According to GGA-PBE, Pd3AuSn2 in P-3m1 has an electronic DOS in a window of about ±0.2 eV centered on the Fermi energy of 0.347 states/eV per atom.
At the r²SCAN level, Zr$_2$AlC MAX phase ((0001) biaxial strain, ε = -3%) shows a cell length a of 3.219 Å, a c of 14.84 Å, a mass density of 5.522 g/cc, an average nearest-neighbor distance of 2.460 Å, a distance from zirconium to the closest atom in its first coordination shell of 2.263 Å and a longest Zr bond length in the first coordination shell of 2.263 Å. Measurements on unstrained Zr2AlC (P63/mmc) find a = 3.32, c = 14.56 Å and a density of 5.3 g/cm³ (theoretical density from lattice parameters).
At the rVV10 level, GeSb$_2$S$_4$ in No. 160 (+0.5% [0001] uniaxial strain) shows a V/N of 24.3 Å³ per atom.
According to HSE06@PBE, Ga$_4$AsP$_3$ in No. 215 (-2.4% [110] uniaxial strain) has a calculated energy gap of 1.77 eV. As measured, GaP0.75As0.25 (alloy, F-43m) has a band gap of 2.12 eV (300 K, indirect, single-crystal epitaxial film, optical measurement).
At the r²SCAN+D3(BJ) level, CdSn$_2$ZnO$_4$ in No. 99 shows a V/N of 14.9 Å³ per atom.
At the r²SCAN level, LiRuIn$_2$ in No. 225 (remark: doubtful: it includes the strain energy of another functional's geometry) shows a formation energy from the elements of -0.22 eV/atom.
According to LDA, SnGeF$_8$ in No. 12 (+2% [010] uniaxial strain) has a calculated energy gap of 3.22 eV.
At the GFN1-xTB (tight binding) level, GeSi3 in P-4m2 (remark: doubtful: the gap is so narrow that the bands may be crossed or inverted) shows a calculated energy gap of 0.14 eV.
At the rev-vdW-DF2 level, YGe$_2$SbTe$_5$ in No. 156 (+0.8% [0001] uniaxial strain) shows a mean lateral strain ε$_{lat}$ of -0.218 %.
According to r²SCAN, cubic Laves phase HfMo$_2$ has a cell length a of 7.545 Å, a mass density of 11.46 g/cc, an average nearest-neighbor distance of 2.821 Å, a distance from hafnium to the closest atom in its first coordination shell of 3.128 Å and a longest Hf bond length in the first coordination shell of 3.267 Å. As measured, it has a = 7.555 Å (η, MgCu2 type). As measured, HfMo2 (phase not stated) has a density of 11.5 g/cm³ (approximate).
According to LDA, InGa3O6 in R3 (-1.5% uniaxial strain along [0001]) has a calculated energy gap of 2.17 eV. Measurements on (In0.25Ga0.75)2O3 (alloy) find a band gap of 4.55 eV (PLD film).
At the LDA level, rutile-type PdF$_2$ (remark: without LO-TO splitting) shows a maximum zone-center phonon frequency (no LO-TO splitting) of 434 1/cm.